MACE-MPA-0 (machine-learned potential) run on Cd4SnSeTe4 [P4mm] (remark: doubtful: it includes the strain energy of another functional's geometry) finished: formation energy = 0.00 eV per atom